orthorhombic Nb6Mo2CoNi3Cu4 in #42 by DFT (r2SCAN) -> total magnetic moment per atom 0.04 μ_B/atom
CaCoSb2 in P4/nmm, (100) surface, 8.5 Å film by hybrid DFT (HSE06) -> total magnetic moment per atom 0.53 μ_B/atom
Co2GaAl, (110) thin film, ~8 Å thick, outermost Al replaced by Mn by DFT (PBEsol) -> total magnetic moment per atom 0.47 μ_B/atom
ErMn2Si2 in I4/mmm by DFT (r2SCAN) -> total magnetic moment per atom 1.40 μ_B/atom
rocksalt CrN in #225, (0 0 1) surface plane, film thickness 6.1 Å by DFT (LDA) (remark: not the ground state) -> total magnetic moment per atom 0.75 μ_B/atom
tetragonal HfMn2P2 in #139, (1 0 0) surface plane, film thickness 7.6 Å by DFT (LDA) -> total magnetic moment per atom 0.22 μ_B/atom
tetragonal CoPt in #141, (1 0 1) surface plane, film thickness 10.0 Å by DFT (LDA) -> total magnetic moment per atom 1.14 μ_B/atom
monoclinic Co4Pd3Pt in #8 by DFT (r2SCAN) -> total magnetic moment per atom 1.19 μ_B/atom
tetragonal Hf2CrN3 in #139, (0 0 1) surface plane, film thickness 6.6 Å by hybrid DFT (HSE06) -> total magnetic moment per atom 0.54 μ_B/atom
tetragonal Sc3CoCu2 in #123 by DFT (r2SCAN) -> total magnetic moment per atom 0.08 μ_B/atom
Mn3Ni2 in P4/mmm, (001) surface, 7.6 Å film by HSEsol -> total magnetic moment per atom 2.79 μ_B/atom
cubic V4SiSe8 in #216, (0 0 1) surface plane, film thickness 14.9 Å by DFT (r2SCAN) -> total magnetic moment per atom 0.52 μ_B/atom
tetragonal HfCo4As2 in #136, (1 0 0) surface plane, film thickness 10.4 Å by HISS -> total magnetic moment per atom 1.05 μ_B/atom
Mg2ZrTi, (110) film, about 8 Å thick, with Li for the outermost Mg by DFT (r2SCAN) -> total magnetic moment per atom 0.36 μ_B/atom
trigonal CoAl5 in #164 by DFT (r2SCAN) -> total magnetic moment per atom 0.13 μ_B/atom
CoPt4, (10-11) film, about 7 Å thick ({733} on the underlying cubic axes), with Pd for the outermost Pt by DFT (r2SCAN) -> total magnetic moment per atom 0.63 μ_B/atom
NiAu2 in C2/m, (001) surface, 6.7 Å film by hybrid DFT (HSE06) -> total magnetic moment per atom 0.34 μ_B/atom
monoclinic Fe3Pt2Ni in #12, (0 1 0) surface plane, film thickness 7.9 Å by HSE12s -> total magnetic moment per atom 2.00 μ_B/atom
Rb2NaMnH6 in P-3m1, (11-20) surface, 8.9 Å film by hybrid DFT (HSE06) -> total magnetic moment per atom 0.20 μ_B/atom
monoclinic MnAu8Cu2 in #12, (0 0 1) surface plane, film thickness 12.1 Å by AM05 -> total magnetic moment per atom 0.38 μ_B/atom
hexagonal CrAl3 in #194 by DFT (LDA) -> total magnetic moment per atom 0.47 μ_B/atom
Co5MoSi4 in P4/mmm by DFT (PBEsol) -> total magnetic moment per atom 0.23 μ_B/atom
Fe3Co2Ni in P3m1 by HISS (remark: not the ground state) -> total magnetic moment per atom 2.30 μ_B/atom
tetragonal YFe4Si2 in #136 by MS-B86bl -> total magnetic moment per atom 0.59 μ_B/atom
TiCoAl in P-62m, (10-10) surface, 8.0 Å film by DFT (PBEsol) -> total magnetic moment per atom 0.00 μ_B/atom
orthorhombic FeIr3Zn2 in #65 by OFR2 -> total magnetic moment per atom 0.66 μ_B/atom
ScCo in Pm-3m, (110) surface, 8.7 Å film by DFT (r2SCAN) (remark: doubtful) -> total magnetic moment per atom 0.27 μ_B/atom
orthorhombic Co2Pd6Ni in #69, (0 1 0) surface plane, film thickness 11.1 Å by hybrid DFT (HSE06) (remark: doubtful: the cells may be in different spin or electronic states, so their differences needn't come from the stated change) -> total magnetic moment per atom 0.84 μ_B/atom
XA-type Fe2CoSi, (1 1 0) surface plane, film thickness 7.8 Å by BEEF-vdW -> total magnetic moment per atom 1.37 μ_B/atom
Fe3Al, (10-10) thin film, thickness ≈ 9 Å, indexed as {10-10} in the underlying hexagonal cell, Ni substituted for the outermost Fe by hybrid DFT (HSE06) -> total magnetic moment per atom 1.84 μ_B/atom
MnFe2Ni in P-6m2, (11-20) surface, 4.9 Å film by DFT (PBEsol) (remark: doubtful: the cells may differ in a second way, such as a distortion that only some of them made, so their differences needn't come from the stated change) -> total magnetic moment per atom 2.07 μ_B/atom
Ti2CuAl3 in P63/mmc by r²SCAN+D3(BJ) -> total magnetic moment per atom 0.29 μ_B/atom